DFT results

crystal & space group & system & functional & work function φ [eV] \\
\hline
NiCu2 & Immm & (100) surface plane, thickness t = 6.2 Å & r2SCAN & 4.5 \\